DFT results

Crystal; Symmetry; Case; lab value; Functional; Remark; Result
monoclinic Li11TiP5; #8; -; -; r2SCAN meta-GGA; -; distance to the next valence band 0.37 eV
Sr2Cr2O7; P-1; -; -; r²SCAN+U; -; "mean Bader charge (Sr) 1.68 e; mean Bader charge (Cr) 2.08 e; mean Bader charge (O) -1.07 e"
monoclinic RhBi2; -; -; density = 11.86 g/cm³ (arsenopyrite, 298 K); r2SCAN meta-GGA; -; "shear modulus 44.5 GPa; Young's modulus 115 GPa; Poisson ratio 0.29; density 11.6 g/cm³; hydrostatic bulk modulus 90.9 GPa; universal anisotropy index 0.97"
orthorhombic ordered Hf0.5Zr0.5CoH3; #38; -; -; r2SCAN meta-GGA; -; "mean Bader basin volume (Hf) 12.2 Å³; mean Bader basin volume (Zr) 12.3 Å³; mean Bader basin volume (Co) 12.3 Å³; mean Bader basin volume (H) 4.9 Å³"
monoclinic C12H8Cl2N2Pb; #15; -; -; r²SCAN+rVV10; -; "field gradient Vzz (N) -6.90 ×10²¹ V/m²; field gradient's asymmetry (N) 0.09; quadrupole coupling size (N) 3.41 MHz; highest NQR line (N) 2.63 MHz; field gradient Vzz (Pb) -13.8 ×10²¹ V/m²; field gradient's asymmetry (Pb) 0.31"
trigonal K2Pt(PO4)2; #147; -; -; HSE06 hybrid DFT; -; calculated band gap 4.14 eV
SnHSe2; Pm; -; -; r²SCAN+rVV10; -; "mean Bader charge (Sn) 1.09 e; mean Bader charge (H) -0.02 e; mean Bader charge (Se) -0.53 e"
monoclinic LaCe3Pm2N6; #12; -; -; HSE06 hybrid DFT; 4f moments left out; sizes of the largest moments within atomic spheres (Ce) 0.78 μB
tetragonal YCo4Si6; #121; -; -; r2SCAN meta-GGA; -; "colour CIELAB (L*) 74; colour CIELAB (a*) -1; colour CIELAB (b*) -2; colour CIELAB (C*) 2"
tetragonal CaPt2Ga2; #129; -; -; r2SCAN meta-GGA; -; "elastic constant (C11) 138 GPa; elastic constant (C12) 101 GPa; elastic constant (C13) 108 GPa; elastic constant (C33) 171 GPa; elastic constant (C44) 40.4 GPa; elastic constant (C66) 45.8 GPa"
monoclinic Na2Bi2US6; #12; -; -; r²SCAN+rVV10 shifted to the HSE06 gap; -; "calculated onset above band gap 0.11 eV; onset of direct absorption at 10 per μm 4.32 eV; direct absorption at 589 nm 0.00 per μm; efficiency of an ideal solar cell 0.5 μm thick by direct absorption 4.5 %"
monoclinic CsRb2BAs2; #15; -; -; r²SCAN+rVV10; -; "energy above hull 1 meV/atom; cohesive energy 2.99 eV/atom; density 3.63 g/cm³"
triclinic ReH6Cl12; #2; -; -; r²SCAN+rVV10; -; "mean Bader basin volume (Re) 11.7 Å³; mean Bader basin volume (H) 3.7 Å³; mean Bader basin volume (Cl) 30.0 Å³"
orthorhombic RbNa2NpO5; #71; Np-237 Mossbauer data; -; r2SCAN meta-GGA; -; "isomer shift against NpAl2 (Np) -82 mm/s; quadrupole coupling (Np) -104.30 mm/s; field gradient Vzz (Np) -53.3 ×10²¹ V/m²; field gradient's asymmetry (Np) 0.03"
tetragonal Ag4AuGa3; #139; -; -; r2SCAN meta-GGA; -; "electrons per atom (filled shells, Ag 4d) 9.8; band centre from the Fermi level (filled shells, Ag 4d) -5.21 eV; electrons per atom (filled shells, Au 5d) 9.7; band centre from the Fermi level (filled shells, Au 5d) -4.77 eV; electrons per atom (filled shells, Ga 4s) 1.3; band centre from the Fermi level (filled shells, Ga 4s) -6.28 eV"
monoclinic Sr2GaSbP; #11; -; -; r²SCAN+rVV10; -; volume 29.9 Å³/atom
trigonal BiRu2O6; #162; -; -; r²SCAN shifted to the HSE06 gap; -; "refractive index at 589 nm (across c) 2.37; refractive index at 589 nm (along c) 1.92"
trigonal RaRe2O8; #164; -; -; r²SCAN+rVV10; -; "electrons per atom (filled shells, Re 5d) 3.9; band centre from the valence band top (filled shells, Re 5d) -3.91 eV; electrons per atom (filled shells, O 2p) 4.8; band centre from the valence band top (filled shells, O 2p) -1.73 eV"
monoclinic NaSbH2Cl8; #12; -; -; r²SCAN+rVV10; -; "electrons per atom (filled shells, Sb 5s) 1.3; band centre from the valence band top (filled shells, Sb 5s) -10.06 eV; electrons per atom (filled shells, Sb 5p) 2.2; electrons per atom (filled shells, H 1s) 0.4; band centre from the valence band top (filled shells, H 1s) -4.83 eV; electrons per atom (filled shells, Cl 3p) 5.4"
trigonal KAlTiO4; #159; -; -; HSE06 hybrid DFT; -; calculated band gap 6.01 eV
monoclinic NiV3O8; #5; -; -; r²SCAN+U shifted to the HSE06 gap; -; "calculated onset above band gap 0.07 eV; onset of direct absorption at 10 per μm 2.63 eV; direct absorption at 589 nm 0.00 per μm; efficiency of an ideal solar cell 0.5 μm thick by direct absorption 12.3 %"
rhombohedral BaMg2Au2Ga2; #166; -; -; r2SCAN meta-GGA; -; "interband ε2 (0.5 eV) 55; interband ε2 (0.75 eV) 34; interband ε2 (1 eV) 22; interband ε2 (1.25 eV) 18; interband ε2 (1.5 eV) 12; interband ε2 (2 eV) 12"
tetragonal CuZn2F6; #136; -; -; r²SCAN+U; -; formation energy -2.35 eV/atom
SrOsO3; C2/m; -; -; r2SCAN meta-GGA; -; distance to the next valence band of its spin 0.01 eV
Ti2Nb4C3As3; C2/c; -; -; r2SCAN meta-GGA; -; formation energy -0.88 eV/atom
Ca2Ce3PuN6; C2/m; -; -; r2SCAN meta-GGA; -; "resistivity times mean free path along worst axis 71.2 ×10⁻¹⁶ Ω m²; spin polarisation of current 98 %"
HfPd6Cu2; C2/m; -; -; r2SCAN meta-GGA; -; "mean Bader basin volume (Hf) 12.2 Å³; mean Bader basin volume (Pd) 16.1 Å³; mean Bader basin volume (Cu) 12.0 Å³"
monoclinic Cd2AsCl2; #14; -; -; r²SCAN+rVV10; -; calculated least direct gap 1.60 eV
orthorhombic ZrTiRh; #74; -; -; r2SCAN meta-GGA; -; "elastic constant (C44) 60.3 GPa; elastic constant (C55) 72.1 GPa; elastic constant (C66) 68.0 GPa"
orthorhombic Y2IrPtIn4; #38; -; -; r2SCAN meta-GGA; -; "states at the Fermi level per eV per atom of its element (Y 4d) 0.74; states at the Fermi level per eV per atom of its element (Ir 5d) 0.39; states at the Fermi level per eV per atom of its element (Pt 5d) 0.18; states at the Fermi level per eV per atom of its element (In 5s) 0.039; states at the Fermi level per eV per atom of its element (In 5p) 0.38"
tetragonal AgMg4(AsO4)3; #122; -; -; r2SCAN meta-GGA; -; bulk modulus 126 GPa
hexagonal Y3Zr4; #176; -; -; r2SCAN meta-GGA; -; "nearest neighbours (Zr–Zr) 3.20 Å; nearest neighbours (Y–Zr) 3.24 Å"